Formula, Symmetry, System, Functional, Remark, Result
gas-phase reaction BMe2(NEt2) → BMe2 + NEt2, -, -, CCSD(T)//PBE0-D3(BJ), not checked against measurements, bond dissociation enthalpy at 298 K 518.7 kJ/mol
the aqueous cleavage of the Ge-O bond of GeF3-OGe(OH)3 (a cluster model of GeO2) by HCl, -, "3 further explicit waters, etchant at 1 mol/L, its parts already together, associative path", PBE0-D3(BJ)/SMD//B3LYP-D4, this method missed its lab check; the change with temperature is unreliable, "log10 of the Eyring rate per bond in s⁻¹ (80 °C, 1 mol/L of preassociated etchant) 9.4"
a-Ta2O5 with an OH site density of 4.7 sites/nm², -, "reaction Ru(C6H6)(chd) → Ru(C6H6)* + chd (Ru(C6H6)(chd) = (benzene)(1,3-cyclohexadiene)ruthenium), 1.27 nm² supercell, gas pressure 10 Pa", transition-state theory on ωB97M-V//r²SCAN+rVV10, r2SCAN+rVV10 missed its lab check on sticking probabilities; a lower path may exist; one patch of a glass that a learned potential made; the saddle may be that of another motion; the slab has a lower form; with estimated vibrations, log10 of the rate constant of the reaction from the adsorbed state in s⁻¹ (250 °C) -10.3
short-circuited Ti(0001)/wurtzite Ga0.67Sc0.33N(0001)/Ti(0001) capacitor, -, "single-domain film of 8 cation layers, zigzag-chain ordering of the minority cation, hcp Ti coherently strained to the film", r²SCAN+rVV10, not checked against measurements; an electrode reconstructed; an interface reacted, out-of-plane polarization in the film's middle as a share of the bulk's 103 %
amorphous InGaZnO4, -, "O atom (bonded to 1 In, 1 Ga and 2 Zn; to 1 Ga and 2 Zn without the defect; 3.64 Å from the defect) at an O vacancy holding one H (charge -1; as H on metal; the missing O was bonded to 3 In and 1 Zn; nearest metals Zn at 1.7 Å, In at 2.0 Å, In at 2.3 Å, In at 2.3 Å and Zn at 3.0 Å)", LAK on r²SCAN geometries, "such values missed their lab check; a learned potential made the glass; it may ionize in a larger cell; metals trap two of the electrons, and in HSE06 such forms are almost never as stable as charge +1; the sign means little, as η is near 1", quadrupole coupling C_Q of ¹⁷O 1.35 MHz
clean NiAl(110), -, "C atom (bonded to N and 2 C; 3.2 Å above the adsorbate-free surface's top heavy atom) of intact adsorbed benzotriazole, adsorbed at an areal density of 1.08/nm²", r²SCAN ΔSCF on r²SCAN+rVV10 geometries, not checked against measurements, "core-level C 1s binding-energy shift (relative to C bonded to N and 2 C in gaseous benzotriazole, 1.38, 1.40 and 1.41 Å from its heavy neighbours, after adding the adsorbate-free surface's work function) -0.36 eV; initial-state part of the C 1s shift (relative to C bonded to N and 2 C in gaseous benzotriazole, 1.38, 1.40 and 1.41 Å from its heavy neighbours, after adding the adsorbate-free surface's work function) 2.07 eV; final-state (screening) part of the C 1s shift (relative to C bonded to N and 2 C in gaseous benzotriazole, 1.38, 1.40 and 1.41 Å from its heavy neighbours, after adding the adsorbate-free surface's work function) -2.43 eV"
amorphous indium gallium zinc oxide with an atomic ratio of In:Ga:Zn = 4:1:1, -, "O atom (bonded to 1 Ga and 3 Zn at 1.83 to 2.19 Å), quenched structure 1, no defects", r²SCAN with semicore states, such values missed their lab check; a learned potential made the glass, quadrupole coupling C_Q of ¹⁷O -1.37 MHz
gaseous ZnBr, -, name: zinc monobromide, ωB97M-V//ωB97X-D3(BJ), not checked against measurements, vertical ionization energy 8.75 eV; adiabatic ionization energy 8.65 eV; vertical electron affinity 1.96 eV; adiabatic electron affinity 2.23 eV; anion vertical detachment energy 2.66 eV
gas-phase reaction CoCp(CO)2 + HF → CoF(CO)2 + CpH, -, -, r²SCAN-D4//PBE0-D3(BJ), not checked against measurements; a ground state's spin is unsure, reaction enthalpy at 298 K 143.1 kJ/mol
Li2CuSn2, I4_1/amd, geometry optimized at the r²SCAN level, r²SCAN + Boltzmann transport with a constant mean free path, not checked against measurements, "transverse orbital magnetoresistance Δρ/ρ (averaged over three axes, with field times mean free path at 100 T nm) 2.5 %; transverse orbital magnetoresistance Δρ/ρ (averaged over three axes, with field times mean free path at 1000 T nm) 50 %; longitudinal orbital magnetoresistance Δρ/ρ (averaged over three axes, with field times mean free path at 100 T nm) 1.0 %; longitudinal orbital magnetoresistance Δρ/ρ (averaged over three axes, with field times mean free path at 1000 T nm) 19 %"
gaseous Si(allyl)H3⁺, -, "doublet, cation of: (allyl)silane", ωB97X-D3(BJ), -, Hirshfeld charge on the Si atom 0.47 e; Hirshfeld charge on the allyl ligand 0.60 e; Hirshfeld charge on each lone H on the central Si -0.01 e; Hirshfeld spin population on the Si atom 0.11; Hirshfeld spin population on the allyl ligand 0.86; Hirshfeld spin population on each lone H on the central Si 0.03
Ce-doped monoclinic HfO2 (P21/c) with 6.25% of cation sites substituted, -, "in-plane lattice fixed to the polar phase's (111) plane at +2% biaxial strain, most stable orientation of this phase, one Hf30Ce2O64 special quasirandom structure", DFT-LDA, not checked against measurements, shortest edge of the pseudocubic cell 4.918 Å; middle edge of the pseudocubic cell 5.064 Å; longest edge of the pseudocubic cell 5.286 Å